At the DD-r²SCAN level, Al on Si's site next to Zr on Si's site in α-quartz SiO2 (space group P3221) (net spin 1 μB at charge 0 and 0 μB at charge -1) (remark: the pair isn't bound at some charges; such values missed their lab check) shows an emission bandwidth at 0 K for electron capture by a center of charge 0 of 0.68 eV and an emission FWHM at 0 K for hole capture in charge state -1 of 0.64 eV.
According to DFT-r2SCAN, vacancy-mediated migration of Zr in trigonal W2C (space group P-31m, #162) (substitutional on the W site, paired with a W vacancy, chemical potentials limited by the elemental phases or spontaneous vacancy formation, competing compounds neglected) (remark: this method missed its lab check; diffusion in real samples may be far faster) has a W-rich activation energy for diffusion via equilibrium vacancies of 4.44 eV and a C-rich activation energy for diffusion via equilibrium vacancies of 4.40 eV.
At the HISS level, the F-Sn pair (F(i)–Sn(Si)) in Si (total spin moment of 0 μB in the +1 charge state and 1 μB in the 0 charge state, with a metastable structure in the +1 charge state) (remark: it has rearranged away from the named sites; one charge is never the lowest (negative U); the pair isn't bound at some charges; this method missed its lab check) shows a (+1/0) charge transition level above the VBM of 1.25 eV and a donor ionization energy (+1/0) of 0.17 eV.
At the r²SCAN+rVV10 level, substitutional Mg on the Co site at the coincidence-site-lattice interface between Si-terminated CoSi2(111) and bilayer graphene (area per solute 1.10 nm², commensurate at 3:7 surface cells, twist angle of 10.9°, in-plane strains of 0.1% and 0.1% in the graphene) (remark: not checked against measurements; an idealized interface, with no sites tried inside the graphene) shows a free-surface segregation energy from its most stable form, off the lattice sites beside an empty Co site, in bulk CoSi2 (negative if bound) (solute on the CoSi2 fracture surface) of -2.84 eV.
According to r²SCAN+rVV10, an N atom (in a molecule with no bond to the surface; bonded to 2 C and Sn; accepting an H bond from N; one of 4 alike) of intact adsorbed Sn(NMe2)4 on β-Si3N4(0001) with 6.0 NH2 and 6.0 NH per nm² (coverage 0.67 per nm²) has a bond distance R(N–C) of 1.45 angstrom, a bond distance R(N–Sn) of 2.02 angstrom, a H···A hydrogen-bond length (accepted from N) of 2.18 angstrom and a vertical offset Δz from the highest non-H atom of the pre-adsorption surface of 2.9 angstrom.
According to DFT-HSE06, the Zr-Ca pair (Zr(Al)–Ca(Al)) in α-Al2O3 (charge +2, spin 1, about C1 symmetry, nucleus: Zr with 6 O at 2.00 to 2.10 Å, part of the defect, 5.35 Å from the atom with the most spin) (remark: the isotropic part is numerically unsure by about 3 MHz; the isotropic part lacks core polarization) has a ⁹¹Zr principal hyperfine coupling constant of smallest magnitude of 0.07 MHz, a ⁹¹Zr hyperfine interaction tensor eigenvalue of second-largest magnitude of 0.19 MHz and an A(⁹¹Zr) principal value (largest in magnitude) of 0.23 MHz.
At the transition-state theory on RPBE with r²SCAN+rVV10's prefactor level, a single palladium adatom at an A-type step, with its square microfacet, on Ag(111) (remark: the same calculation in r2SCAN+rVV10 missed its lab check on barriers; only a scale, as the barrier is under 3 kT) shows a per-path rate constant for adatom hopping on the terrace at 25 °C of 2.6e+11 s⁻¹, a per-path rate constant for adatom hopping on the terrace at 100 °C of 3.9e+11 s⁻¹, a per-path rate constant for adatom hopping on the terrace at 250 °C of 6.2e+11 s⁻¹ and a per-path rate constant for adatom hopping on the terrace at 400 °C of 8e+11 s⁻¹.
At the DFT-PBEsol level, Ni segregated to the Σ11 (332)[1-10] symmetric tilt GB in face-centred cubic Cu (number of solute atoms per unit GB area = 0.83 nm⁻²) (remark: the same calculation in r2SCAN missed its lab check; the solute's site lies off the boundary plane) shows a segregation energy at the most stable site, relative to the most stable site in bulk Cu (negative = bound) of 0.00 eV.
At the r²SCAN+rVV10 level, Al substituting for Ni at the coincidence interface of Pnma NiSi(010) with two sheets of graphene (substituting for Ni 1.4 Å from the interface plane, one solute atom per 1.13 nm², matched at 4:21 surface cells, rotated by 12.6°, graphene strained by 2.4% and 1%) (remark: not checked against measurements; an idealized interface, with no sites tried inside the graphene) shows an energy change on moving the solute from a substitutional site in bulk NiSi to the segregation site of -2.05 eV.
According to DFT-r2SCAN, the vacancy-O pair (Va(W)–O(Se)) in 2H-WSe2 (space group P63/mmc, #194) (2H polytype, at the measured lattice, charge -2, C1 but nearly Cs symmetry, atom: the defect's O, with 2 W as neighbours) (remark: the ground state's spin is unsure) has a ∠(W–O–W) of 99 deg.
According to DFT-HSE06, the vacancy-Sn pair (Va(Zn)–Sn(Ga)) in monoclinic InGaZnO4 (space group P2/m, #10) (cation-ordered cell, M = 1 μB at charge 0, M = 0 μB at charge -1) (remark: one charge is never the lowest (negative U); such energies were too low in their lab check) has a vertical emission energy for recombination of a conduction band electron with the defect in charge state 0 of 1.03 eV, a vertical photoionization energy for electron emission from charge state -1 of 2.93 eV, a vertical optical emission energy, defect to valence band, charge -1 before capture of 0.09 eV and a vertical photoionization energy for hole emission from charge state 0 of 1.99 eV.
At the DFT-PBEsol level, F diffusion along the Σ3 (110) twist grain boundary in bcc Mo (remark: the same calculation in r2SCAN missed its lab check) shows a substitutional fluorine energy relative to the most stable fluorine state there of 0.00 eV and a relative stability of the F interstitial (energy above the lowest-energy F state there) of 0.02 eV.
According to HISS, substitutional Si on an Al site near the amorphous Al2O3/amorphous SiO2 interface (z = 4.9 Å into a-Al2O3 (z = 0 at interface 2), bonding neighbors: 5 O) (remark: one site in one model; a metastable level in HSE06; the glass itself may hold the carrier; includes a wider rearrangement of the stack; the same calculation in HSE06 missed its lab check) has an ε(+2/+1) − E_VBM, a-Al2O3 of 0.48 eV and an ε(+1/0) − E_VBM, a-Al2O3 of 5.96 eV.
At the DFT-r2SCAN level, an O atom (bonded to 2 In and 2 Ga; 2.98 Å from the defect) at an O vacancy holding one H (charge -1; as H on metal; the missing O was bonded to 1 In, 1 Ga and 1 Zn; nearest metals Zn at 1.7 Å, Ga at 1.9 Å, In at 2.6 Å, Ga at 3.0 Å and Ga at 3.4 Å) in amorphous In-Ga-Zn oxide (In:Ga:Zn = 1:2:1) (remark: not checked against measurements; a learned potential made the glass; it may ionize in a larger cell; metals trap two of the electrons, and in HSE06 such forms are almost never as stable as charge +1; without the cell's charged background, about 0.2 eV higher per unit of positive charge; with the core hole its sign may differ) shows an initial-state chemical shift of the O 1s binding energy from its mean in the defect-free film of 0.10 eV and a defect-induced initial-state shift in the O 1s binding energy of the same atom of -0.10 eV.
At the LAK on r²SCAN geometries level, a Zn atom (neighbours O at 1.85, 1.87 and 2.10 Å; nearest metal Zn at 2.64 Å; 2.03 Å from the defect) at an O vacancy with one H 3.5 Å away (charge 0; as H on metal; the missing O was bonded to 1 Ga and 3 Zn; the metals nearest to the vacant site are Zn at 1.6 Å, Zn at 2.0 Å, Zn at 2.0 Å, Zn at 2.2 Å and Zn at 3.2 Å) in amorphous 2:1:3 indium-gallium-zinc oxide (remark: a learned potential made the glass; this form is never the stable one in HSE06) shows a spin-up minus spin-down s-electron count in the atomic PAW sphere of 0.008 electrons, a p component of the local spin magnetization in the PAW sphere of 0.024 electrons and a d spin density integrated over the atom's PAW sphere of 0.019 electrons.
At the DFT-PBEsol level, O diffusion along the Σ13 (431)[-111] symmetric tilt grain boundary in bcc W (remark: the same calculation in r2SCAN missed its lab check) shows an Em of interstitial O along [-111] of 0.83 eV and an Em of interstitial O along [2-57] of 1.74 eV.